DFT results

compound & symmetry & case & expt. & method & remark & result \\
\hline
zinc-blende SiGe & - & - & - & GGA-PBEsol & - & volume per atom 21.4 Å³ per atom \\
monoclinic In3Se2S & Cm & isolated sheet, number of layers: 2 & - & PBEsol+D3 & - & cleavage energy 0.42 J/m² \\
trigonal Ge3Si2C & P3m1 & - & - & r²SCAN & - & lattice constant a 3.687 Å; cell length c 9.180 Å \\
orthorhombic Y2Re2AlSb(010) surface & Amm2 & 6.3 Å thick film & - & r²SCAN & - & surface energy per unit area 1.80 J/m² \\
2H-WS2 & - & isolated sheet, 1L nanosheet & - & rev-vdW-DF2 & - & enthalpy of formation -0.90 eV atom⁻¹ \\
monoclinic Re2S3Se & Pm & - & - & LDA & - & electronic DOS in a window of about ±0.4 eV centered on the Fermi energy 0.306 states/eV per atom \\
cubic NaLiSe(110) surface & F-43m & 13.8 Å thick film & - & SCAN & doubtful: the cells may differ in a second way, such as a distortion that only some of them made, so their differences needn't come from the stated change & electron affinity χ 1.82 eV \\
Pb3SO6 & P21/m & - & formation enthalpy -334.4 kcal/mol (298 K) & rev-vdW-DF2 & - & enthalpy of formation -1.48 eV atom⁻¹ \\
ZrNCl & R-3m & sheet, 1 layer & - & optB88-vdW & - & ionization potential 7.02 eV \\
monoclinic Zn5S3Te2 & C2 & - & - & SevenNet-0 (machine-learned potential) & - & G_Hill 17.84 GPa; aggregate Young's modulus Y (VRH) 48.45 GPa \\
monoclinic ZrTi5N6 & C2/m & - & - & PET-OMat-S (machine-learned potential) & - & volume per atom 10.1 Å³ per atom \\
cubic Rh2P & Fm-3m & neutral P vacancy defect, Rh-rich environment, 24 atoms per supercell & - & PET-OMat-S (machine-learned potential) & - & formation enthalpy 2.66 eV \\